Simulation summary

According to DD-RSH-CAM, a N-on-Ga antisite defect in orthorhombic ordered Ga₀.₅Al₀.₅N in Pmc2₁, #26 has a trap level E_t − E_v (2+/1+) of 1.45 eV, a trap depth E_c − E_t (2+/1+) of 3.57 eV, a trap level E_t − E_v (1+/0) of 2.59 eV and a trap depth E_c − E_t (1+/0) of 2.43 eV.
According to HSE06, Mg replacing Hf adjacent to Sr replacing Hf in orthorhombic hafnium oxide in Pca2₁, #29 (remark: the host may rearrange around Mg_Hf–Sr_Hf(-2)) has a trap level E_t − E_v (2−/4−) of 2.08 eV and a trap depth E_c − E_t (2−/4−) of 4.00 eV.